Calculations on a neutral Ba vacancy in BaMg2S3 in Immm (30-atom cell, from the pure elements) with MACE-MPA-0 (machine-learned potential) yield a ΔEf of 5.55 eV. Calculations on a neutral Bi monovacancy (4-fold site) in CsMg4Bi3 in P4/mmm (32-atom cell) with HISS yield a net magnetic moment of the simulation cell (spin only) of 1 μ_B. With r²SCAN, we obtain for the BaPdAlSi2(100) surface in I-4m2 (6.4 Å film) a density of states within about 0.2 eV of the Fermi energy of 0.517 states/eV per atom. With BLYP, we obtain for a neutral N vacancy in pyrite-type PdN2 in Pa-3 (48-atom cell, Pd-rich) (remark: doubtful: it includes the strain energy of another functional's geometry) a ΔEf of 2.31 eV.